First-principles data

With DD-PBE0 on HSE06 geometries, we obtain for Cr at the Sn position (Cr_Sn) in rutile tin(IV) oxide [P4_2/mnm, #136] (charge 0, spin 1, about D2h symmetry, nucleus: Sn with 6 O at 2.06 to 2.08 Å, 3.69 Å from the atom with the most spin, mean of 4 alike) (remark: the isotropic part lacks core polarization) a Fermi contact term of the ¹¹⁹Sn hyperfine interaction of -27.0 MHz and an anisotropic part (A∥ − a)/2 of the ¹¹⁹Sn hyperfine interaction of -1.17 MHz.